## reaction Ru(Me-amd)2(CO)* → Ru(Me-amd)(CO)* + Me-amd* on Ru(10-11), Me-amd: N,N'-dimethylacetamidinate
harmonic transition-state theory on optB88-vdW//rev-vdW-DF2 results
remark: the same calculation in rev-vdW-DF2 missed its lab check on barriers; close to its periodic image, so may depend on the cell's size
base-10 logarithm of the per-site reverse rate constant in s⁻¹ at 300 °C and unit coverages: 5.5

## SnP3 (space group R-3m), r2SCAN structure
PBEsol + Boltzmann transport with a constant mean free path results
remark: the same calculation in r2SCAN missed its lab check
ordinary low-field Hall coefficient R_H for B ∥ a at 295 K (negative for electrons): -3.10 ×10⁻¹⁰ m³/C
R_H (ordinary, B → 0, B ∥ c, T = 295 K, negative if electron-like): -0.843 ×10⁻¹⁰ m³/C
directionally averaged low-field Hall coefficient R_0 at T = 295 K: -2.35 ×10⁻¹⁰ m³/C

## Se-doped wurtzite Zn0.67Mg0.33O (8.33% anion substitution), zero stress, single Zn32Mg16O44Se4 SQS, monodomain state
DFT-LDA results
remark: not checked against measurements
elastic modulus C11: 195 GPa
elastic modulus C12: 114 GPa
elastic modulus C13: 103 GPa
elastic modulus C33: 196 GPa
elastic modulus C44: 40 GPa

## Σ53 (950)[001] symmetric tilt grain boundary in fcc Al
r2SCAN + Landauer transport results
remark: this method missed its lab check
resistance-area product: 0.408 fΩ m²
mean electron reflection probability: 36.4 %
conductance per area from the Landauer formula: 0.8925 ×10¹⁵ S/m²

## Ag2 Ge1 Li1 (space group Fm-3m, cubic), r2SCAN-relaxed structure
LAK results
product of bulk resistivity and electron mean free path, ρ₀λ, for constant mean free path: 11.6 ×10⁻¹⁶ Ω m²

## amorphous In-Ga-Zn oxide (In:Ga:Zn = 1:4:1), O atom (neighbours Ga at 1.87 Å (which has 4 O), Ga at 1.89 Å (3 O), Ga at 2.00 Å (4 O); 2.84 Å from the defect) at an O vacancy (charge +1; the missing O was bonded to 3 Ga; nearest metals Ga at 1.7 Å, Ga at 1.9 Å, Ga at 2.6 Å, Zn at 3.4 Å and Ga at 3.4 Å)
HSE06 on r2SCAN geometries results
remark: not checked against measurements; a learned potential made the glass; this form is never the stable one in HSE06
¹⁷O Fermi contact term: -62.0 MHz
¹⁷O hyperfine principal value (smallest in magnitude): -44.0 MHz
principal ¹⁷O HFCC (middle in magnitude): -44.0 MHz
largest-magnitude ¹⁷O A-tensor principal component: -98.0 MHz

## Al-substituted m-phase HfO2 (P21/c) with an Al cation fraction of 6.25% and a compensating O-vacancy fraction of 1.56%, in-plane lattice fixed to the polar phase's (001) plane at -3% biaxial strain, most stable orientation of this phase, one Hf30Al2O63 special quasirandom structure
r2SCAN+rVV10 results
remark: not checked against measurements
energy relative to the polar orthorhombic Pca2_1 film: -37.0 meV per formula unit

## Pca2_1 HfO2 (001) slab in vacuum (6 cation layers), polar axis ∥ c, H2O coverage of 2 per 26 Å² cell on each face, face signs from as-cut P
r2SCAN on r2SCAN+rVV10 geometries results
remark: not checked against measurements; the film left that phase as it relaxed, and what it became depends on the search; sensitive to the arrangement of H
electron potential energy in vacuum outside the positive polar surface minus that outside the negative one: 0.01 eV